Simulation summary

ωB97X-D3(BJ) predicts that gaseous Sb(NEtMe)2(OH)⁻ (doublet, anion of: bis(ethylmethylamido)(hydroxo)antimony) (remark: the ion is at best metastable) has a minimum center–ligand bond length r(Sb–N) of 2.052 Å, a maximum centre-to-ligand Sb–N distance of 2.194 Å, a Sb–O separation of 2.171 Å, an angle between two Sb–N bonds of 85 degrees, a N-Sb-O bond angle (min.) of 84 degrees and a largest ∠N–Sb–O of 156 degrees.